Computed values

- EtCOOH adsorbed on bare monoclinic ZrO2(-111), molecular adsorption, coverage 0.75 nm⁻²: r2SCAN+rVV10 (remark: at best metastable, as a reacted form is lower in r2SCAN+rVV10; a bond of the surface opens) closest bonding distance of adsorbate O to surface Zr 2.05 Å, closest bonding distance of adsorbate C to surface O 1.42 Å, shortest H···acceptor distance in an O-H···O hydrogen bond from the adsorbate 1.88 Å, largest adsorption-induced change in C-O bond length 0.145 Å, largest adsorption-induced change in O-H bond length 0.019 Å, maximum change in C–C bond length upon adsorption 0.012 Å